formula & case & theory & remark & overall reaction energy per atom removed [eV] \\
\hline
amorphous-phase HfOF$_{2}$ & reaction Hf* + 4 F* + 3 HBr(g) → Hf vacancy + HfFBr3(g) + 3 HF(g) at a top Hf atom (originally bonded to 6 F), 1.39 nm² slab cell & HSE06-D3(BJ)//r2SCAN+rVV10 & r2SCAN+rVV10 missed its lab check on which materials etch; one site of one small amorphous model & 2.86 \\